DFT results

PBEsol gives ordered In0.5Ga0.5Sb [P3m1] (-2% biaxial strain in the (10-10) plane) (remark: without LO-TO splitting) a highest zone-center phonon frequency of 209 cm-1.
PBE predicts that Al3NPAs [P3m1] has a formation energy of -0.5 eV/atom.
PBEsol predicts that Cu3Ge [P-6m2] (+1.5% biaxial strain in the (0001) plane) has a volume of 13 Å³/atom.
SCAN predicts that TiBiFe2O6 [R3] (at 3 GPa) has a density of states within about 0.2 eV of the Fermi level of 0.754 states/eV per atom, a spin polarisation near the Fermi level of -26.75 % and a largest spin moment on one atom of 3.847 μB.
r2SCAN+D3(BJ)-ATM predicts that Sc2GeSiO7 [Cm] (remark: doubtful) has a hole mass (harmonic mean over directions) of 2.989 m_e.
HSE06@PBE gives GaAlN2 [P3m1] (at 2.5 GPa) a calculated smallest direct gap of 4.210 eV.
PBE predicts that LaRhGe3 [I4mm] (-1% biaxial strain in the (001) plane) has a density of states within about 0.2 eV of the Fermi level of 0.322 states/eV per atom, an energy relative to the unstrained cell of 2.108 meV/atom and a mean in-plane stress, positive in tension of -1.675 GPa.
PBEsol gives Cs2YAgCl6 [P4/mmm] (P4/mmm order with 33% unlike pairs) a volume of 31 Å³/atom.